Simulation summary

crystal	system	method	highest Hirshfeld spin population on one ethyl ligand	Hirshfeld spin population per Cl atom
gaseous SiEt2Cl2⁺	doublet, cation of: dichlorodiethylsilane	ωB97X-D3(BJ)	0.64	0.06